First-principles data

Q: What does CCSD(T)//ωB97X-D3(BJ) give for the gas-phase dissociative ionization e⁻ + TeMe(OtBu) → TeMe + OtBu⁺ (rearranged) + 2 e⁻ (remark: not checked against measurements)?
A: The thermochemical threshold energy at 0 K is 8.22 eV.